Calculated properties

compound; system; theory; remark; result
H-covered Si0.5Ge0.5(100) surface (2×1, 1 H on each dimer atom); etch step H(g) → H (on the site's neighbour Si), with the surface's Ge-Si parted (the first reaction of H• near the Si-Si back bond of (*GeH)(*Si)2SiH), near the site: one Si that starts bonded to Si at 2.35, Ge at 2.38, Ge at 2.40 and Ge at 2.41 Å, 1.22 nm² cell; HSE06-D3(BJ)//r2SCAN+rVV10; "not checked against measurements; one random arrangement of the alloy"; reaction energy ΔEr (product relative to isolated reactants) -1.08 eV
reaction Si3H8* → SiH3SiH2* + SiH3* on Si-terminated CoSi2(111) precovered with 1.3 iPr-amd per nm²; 1.49 nm² cell, iPr-amd: N,N'-diisopropylacetamidinate; optB88-vdW//rev-vdW-DF2; not checked against measurements; reaction energy with each species adsorbed separately -0.97 eV
surface reaction SiH3CH3(a) → CH3(a) + SiH3(a) on Si-terminated NiSi2(111) with Ni preadsorbed at 15.6 atoms nm⁻²; 1.15 nm² cell; RPBE//rev-vdW-DF2; not checked against measurements; reaction energy with each species adsorbed separately 0.38 eV
CNH(ads) → NH(ads) + C(ads) on Pt(111); -; optB88-vdW//rev-vdW-DF2; not checked against measurements; reaction energy with each species adsorbed separately 0.18 eV
Ta(110) with 7.3 F/nm² on the terrace; etch step *TaO + *F → TaOF(g) (the Ta is an adatom, and takes F from the terrace), 1.23 nm² cell; RPBE//r2SCAN+rVV10; not checked against measurements; "reaction energy with the separated products as the final state 3.72 eV; energy of reaction to the adsorbed products, desorption energy not included -0.13 eV; energy of the desorbed gaseous product relative to its adsorbed state 3.85 eV; ΔE_rxn with the product adsorbed in its lowest-energy form found -0.50 eV; energy to desorb the gaseous product from its lowest-energy adsorbed form found 4.22 eV"
CHCHO* + O* → CHCO* + OH* on Rh(100); -; rev-vdW-DF2; not checked against measurements; reaction energy with each species adsorbed separately -0.16 eV
Ge(111), with one Br on each top Ge atom; etch step (*Ge)3GeBr + Cl2(g) → (*Ge)2GeBrCl + *GeCl (Cl2 breaking the Ge-Ge back bond), 1.25 nm² cell; RPBE//r2SCAN+rVV10; "not checked against measurements; other bonds change too"; ΔE from the separated reactants to the product -0.49 eV
reaction HfHCpCl* → HfH(Cp)* + Cl* on Hf/N-terminated HfN(100); -; rev-vdW-DF2; this method puts whole depositions too far uphill; reaction energy with each species adsorbed separately 0.54 eV
reaction IrCp(CO)* → Ir(CO)* + (Cp)* on Ir(100); -; rev-vdW-DF2; "this method puts whole depositions too far uphill; an adsorbate's ring lies on the surface, and has nearly left its metal"; reaction energy with each species adsorbed separately -0.43 eV
reaction Mo((CH3)3CN)2(N(CH3)2)2* → Mo((CH3)3CN)2(CH3NCH2)(N(CH3)2)* + H* on Si-terminated Mo3Si(110); -; RPBE//rev-vdW-DF2; this method puts whole depositions too far uphill; reaction energy with each species adsorbed separately 0.16 eV
vitreous InGaZnO4; reaction In-O + H2S → In-SH + H-O of one molecule with one In-O bond, at one 2.13 Å bond picked as typical, with the attacked In bonded to 6 O, and the leaving O to 1 Ga and 2 In at angles of 98° and 136° to the bond; rev-vdW-DF2 on r2SCAN+rVV10 geometries; "the same calculation in r2SCAN+rVV10 missed its lab check on reaction energies; a learned potential made the glass; other bonds change too; the search is unsure in glasses with a metal; the molecule falls apart with no barrier"; energy of reaction from the separated gas molecule and glass, negative when energetically favored 1.95 eV
the reaction CH3OH* → CH2OH* + H* on Ru(0001) precovered with 2.5 acac per nm²; 1.59 nm² cell, acac: acetylacetonate; optB88-vdW//rev-vdW-DF2; not checked against measurements; reaction energy with each species adsorbed separately -0.01 eV